Computed values

Crystal; System; Theory; Remark; BE(Pt 4f7/2) relative to the Fermi edge with single-line experimental calibration [eV]; E_B(Pt 4f7/2) − E_B(substrate Pt 4f7/2) [eV]
uncovered (111) face of platinum; "surface Pt atom (bonded to H and 9 Pt; level with the adsorbate-free surface's top heavy atom; one of 5 alike) beside reacted SiH4 (split into SiH (on Pt) and 3 × H (on Pt)), coverage = 0.94/nm2"; PBEsol ΔSCF on r²SCAN+rVV10 geometries; "its lab check passed, but had no case like this; other products may be lower"; 70.89; -0.18